{"formula": "La diffusion along the Σ11 (113)[1-10] symmetric tilt grain boundary in fcc Rh", "xc": "PBEsol", "remark": "the same calculation in r2SCAN missed its lab check", "energy of the substitutional La above the most stable state of La there [eV]": 0.68, "energy of the pair of substitutional La and a vacancy on Rh sites above the most stable state of La there [eV]": 0.00}